Q: What does DFT (r2SCAN) give for interstitial C at the metastable form of the coincidence interface of Si-terminated NiSi2(111) with N-terminated TiN(111) (lowest-energy interstitial position, area per solute 0.88 nm², commensurate at 7:12 surface cells, twist angle of 10.9°, in-plane strains of -2.8% and -2.8% in TiN) (remark: not checked against measurements; an idealized interface, with no sites tried inside the TiN; the clean interface may be only metastable)?
A: The segregation energy from an interstitial site in bulk NiSi2 (negative if bound) is -2.33 eV.

Q: What does PBE0-D3(BJ) on r2SCAN+rVV10 geometries give for the reaction Hf-O + H2O → Hf-OH + H-O of one molecule with one Hf-O bond in amorphous HfO2 (at one 2.48 Å bond picked as typical, with the attacked Hf bonded to 7 O, and the leaving O to 3 Hf at angles of 96° and 138° to the bond) (remark: a learned potential made the glass)?
A: The computed gap of the cell at Γ (before the molecule comes) is 6.11 eV, the computed gap of the cell at Γ (with the molecule beside it, before it reacts) is 6.24 eV and the computed gap of the cell at Γ (at the transition state) is 6.22 eV.

Q: What does ωB97M-V//ωB97X-D3(BJ) give for the gas-phase dissociative ionization e⁻ + WO2S → WOS⁺ + O + 2 e⁻ (remark: not checked against measurements)?
A: The thermochemical threshold energy at 0 K is 14.63 eV.

Q: What does LAK on r2SCAN geometries give for an O atom (bonded to 1 In, 1 Ga and 1 Zn at 1.77 to 2.11 Å) in low-density non-crystalline InGaZnO4 (mass density 5.24 g/cm³) (undefected host, quenched structure no. 7) (remark: such values missed their lab check; a learned potential made the glass)?
A: The quadrupole coupling C_Q of ¹⁷O is 4.42 MHz.

Q: What does r2SCAN+rVV10//rev-vdW-DF2 give for CH2CHCH2-covered Mo(321) (slab cell with a surface area of 1.11 nm²)?
A: The mean formation energy per adsorbate (0.9 per nm², against CH4(g) and H2(g)) is 1.12 eV, the mean formation energy per adsorbate (1.8 per nm², against CH4(g) and H2(g)) is 1.11 eV, the mean formation energy per adsorbate (2.7 per nm², against CH4(g) and H2(g)) is 1.19 eV, the mean formation energy per adsorbate (3.6 per nm², against CH4(g) and H2(g)) is 1.33 eV, the mean formation energy per adsorbate (4.5 per nm², against CH4(g) and H2(g)) is 1.80 eV and the mean formation energy per adsorbate (5.4 per nm², against CH4(g) and H2(g)) is 2.15 eV.

Task: estimate the r2SCAN + one-dimensional multiphonon theory with HSE06 coupling result for a boron interstitial defect (B_i) in diamond cubic Si (Fd-3m, No. 227) (μ_tot(q = 0) = 1 μB, μ_tot(q = -1) = 0 μB) (remark: one charge is never the lowest (negative U); from an extrapolated curve; other routes probably dominate; such values missed their lab check badly, and real capture can be far faster).
Answer: direct multiphonon capture cross-section at 300 K (hole capture at charge -1) 1.2e-16 cm²

Q: What does PBEsol on r2SCAN geometries give for interstitial O (2.0 Å into the amorphous SiO2 from the electrode's outer plane; nearest its centre are O at 0.0 Å, Ti at 1.7 Å and Si at 1.8 Å) in a stack of amorphous HfO2/amorphous SiO2 stack sandwiched between TiN(001) electrodes with 1.7 additional oxygen atoms/nm² (remark: atoms' shifts narrowly missed their lab check; one small model of the interface)?
A: The initial-state Ti 2p binding-energy shift caused by the defect (one atom 1.7 Å from the defect's centre) is -0.02 eV, the initial-state Si 2p binding-energy shift caused by the defect (one atom 1.8 Å from the defect's centre) is -0.62 eV, the initial-state O 1s binding-energy shift caused by the defect (mean over 2 atoms 2.4 Å from the defect's centre, the lower in value of 2 sorts there) is -1.08 eV, the initial-state O 1s binding-energy shift caused by the defect (one atom 2.4 Å from the defect's centre, the higher in value of 2 sorts there) is -1.00 eV, the initial-state N 1s binding-energy shift caused by the defect (one atom 2.8 Å from the defect's centre) is -0.21 eV and the initial-state N 1s binding-energy shift caused by the defect (one atom 2.9 Å from the defect's centre) is -0.20 eV.

Q: What does PBEsol + Landauer transport give for C at 7.9 atoms per nm² sandwiched by CsCl-type RuAl(110) on either side (stacking from bottom to top, close-packed rows parallel) (remark: the same calculation in r2SCAN missed its lab check on sharp joins of pure metals; an idealized interface; a lower structure may exist)?
A: The specific resistance is 1.63 fΩ m², the mean electron reflection probability is 69.0 % and the Landauer conductance per area is 0.4229 ×10¹⁵ S/m².

Q: What does DFT (PBEsol) give for the band of the O-H stretch of weakly hydrogen-bonded OH bonded to Si (2 modes per cell) at the reacting site after the step O-H* + SiPh(OMe)3 → O-SiPh(OMe)2* + MeOH on α-cristobalite SiO2(101) surface with 4.9 single silanol groups per nm² (1.6 nm² per periodic cell) (remark: the product may have lower forms)?
A: The mean length of the stretching bonds is 0.980 Å.

Q: What does RPA@PBEsol//r2SCAN+rVV10 give for SiMe3(NMe2) adsorbed on Ru(0001), with a quarter layer of O in hcp hollows (2×2) (adsorbed without dissociation, 0.99/nm²) (remark: not checked against measurements)?
A: The adsorption energy (negative if bound) is -0.75 eV.

Task: estimate the r2SCAN+rVV10//rev-vdW-DF2 result for Al(CH3)2F(ads) on W(110) (remark: the same calculation in rev-vdW-DF2 missed its lab check; a bond is so stretched that an adsorbate may be little more than its pieces; some starts fell apart, so it may be short-lived).
Answer: adsorption energy (negative if bound) -2.39 eV and formation energy (against Al(s), CH4(g), HF(g) and H2(g)) -2.38 eV

Task: estimate the r2SCAN+rVV10 result for InCp adsorbed on bare β-Ga2O3(010) (adsorbed without dissociation, 0.73/nm²) (remark: partly dissociated, with a bond stretched by over 18%; the surface is metastable, as it has a lower form).
Answer: net Bader charge on the adsorbate 0.46 e and vacuum level shift on adsorption -0.99 eV

Q: What does rev-vdW-DF2 give for the Ru_Ir defect 2.2 Å below the Ir(111) surface?
A: The height of Ru above the clean surface's top atoms is -2.17 Å, the displacement of Ru from the lattice site is 0.01 Å, the distance from Ru to the nearest Ir is 2.66 Å, the Bader charge of Ru is 0.38 e and the largest displacement of a host atom is 0.02 Å.

Q: What does ωB97X-D3(BJ) give for gaseous WCl5(OH2) (name: aquapentachlorotungsten)?
A: The shortest W-Cl distance (center to ligand) is 2.233 Å, the longest W-Cl distance (center to ligand) is 2.317 Å, the W-O distance is 2.256 Å, the smallest Cl-W-Cl angle is 89 degrees, the largest Cl-W-Cl angle is 171 degrees and the smallest Cl-W-O angle is 80 degrees.

Task: estimate the ωB97X-D3(BJ) result for gaseous IrO2Br⁺ (doublet, cation of: bromodioxoiridium).
Answer: Hirshfeld charge on the Ir atom 0.77 e, Hirshfeld charge on each O atom -0.06 e, Hirshfeld charge on the Br atom 0.35 e, Hirshfeld spin population on the Ir atom 0.35, Hirshfeld spin population on each O atom 0.10 and Hirshfeld spin population on the Br atom 0.45

Q: What does HSE06 ΔSCF give for a Ge atom (bonded to 3 Si at 2.42 to 2.69 Å and 1 Ge at 2.48 Å; 2.0 Å from the defect's centre; 6.2 Å into the Si0.75Ge0.25 from the interface) at a Si vacancy (charge -1; spin moment 1 μB; 4.5 Å into the Si0.75Ge0.25 from the interface) in a stack of SiO2 on Si0.75Ge0.25(110) strained to Si (remark: atoms' shifts narrowly missed their lab check; one small model of the interface; the mean of any spin-split line)?
A: The core-level Ge 2p binding-energy shift (relative to the same atom without the defect) is -0.20 eV.

Task: estimate the PBE0-D3(BJ)/SMD//B3LYP-D4 result for the breaking of the Zr-O bond by HCl(aq) in zirconium silicate modeled as the cluster Zr(OH)3-OSi(OH)3 (3 additional explicit water molecules, 1 M preassociated etchant, incoming ligand binds to the metal first) (remark: this method missed its lab check; the vibrations don't confirm a saddle; includes the metal's uptake of water; the metal may hold too few waters; forms with a further bridge, which can be much lower, were left out).
Answer: Gibbs energy of the third transition state relative to the separated reactants (Zr-O breaks, 25 °C) -3.8 kJ/mol

Task: estimate the LAK + Landauer transport result for S substituting for Si at the Σ9 (221)[1-10] symmetric tilt grain boundary in fluorite CoSi2 (areal solute density 2.36 atoms/nm²) (remark: the same calculation in r2SCAN missed its lab check on pure metals' clean boundaries; may not be converged).
Answer: specific resistance added to the clean boundary's -0.15 fΩ m², specific resistance 1.90 fΩ m², mean electron reflection probability 60.5 % and Landauer conductance per area 0.3183 ×10¹⁵ S/m²

Task: estimate the r2SCAN-D4/SMD//B3LYP-D4 with no outer waters result for the aqueous conversion of [Pb(NH3)3(H2O)2]²⁺ (roughly square pyramidal, singlet) to [Pb(NH3)3(H2O)]²⁺ (seesaw, singlet) (reaction balanced with liquid water) (remark: not checked against measurements).
Answer: standard Gibbs energy change at 25 °C -4.2 kJ/mol

Task: estimate the HSE06 on r2SCAN+rVV10 geometries result for ZB GaN containing 33.3% lanthanum (cation basis) (zero stress, one Ga32La16N48 special quasirandom structure (SQS)) (remark: not checked against measurements; sensitive to the k-mesh or electronic state).
Answer: energy relative to the wurtzite phase 46.7 meV per formula unit

Q: What does harmonic transition-state theory on optB88-vdW//rev-vdW-DF2 give for dissociation of adsorbed AlH3Br into AlH2Br* and H* on Al-terminated Al3Ta(110) (remark: the same calculation in rev-vdW-DF2 missed its lab check on barriers)?
A: The log10 of the forward rate constant in s⁻¹ (200 °C) is 11.1, the log10 of the forward rate constant in s⁻¹ (300 °C) is 11.5, the log10 of the forward rate constant in s⁻¹ (400 °C) is 11.8 and the log10 of the backward rate constant in s⁻¹ (300 °C, per site at unit coverages) is 12.5.

Task: estimate the rev-vdW-DF2 result for the band of the in-plane vibration of H bonded to three Co (the 2nd highest in wavenumber of 4 such; 19 modes per cell) on Co(0001), with a full layer of H in fcc hollows (0.8 nm² per periodic cell) (remark: not checked against measurements).
Answer: infrared intensity (per cell, field normal to the surface) 0.8 km/mol

Task: estimate the DFT (r2SCAN) result for substitutional germanium on the nitrogen site (Ge_N) in hexagonal GaN (spin-polarized, total moment 3 μB at charge state +2 and 2 μB at charge state +1, not the lowest-energy structure but a metastable one at charge state +1) (remark: such values missed their lab check).
Answer: relaxation energy (charge +2, from the geometry of charge +1) 0.45 eV, Huang Rhys factor (charge +2, from the geometry of charge +1) 12, effective phonon energy (charge +2, along the +2/+1 configuration coordinate) 30 meV, relaxation energy (charge +1, from the geometry of charge +2) 0.49 eV, Huang Rhys factor (charge +1, from the geometry of charge +2) 11 and effective phonon energy (charge +1, along the +2/+1 configuration coordinate) 36 meV

Q: What does r2SCAN-D4//ωB97X-D3(BJ) give for gaseous AlH(NMe2)2 (name: bis(dimethylamido)hydridoaluminium) (remark: this method's mean absolute error is over its lab check's limit)?
A: The vertical ionization energy is 7.36 eV.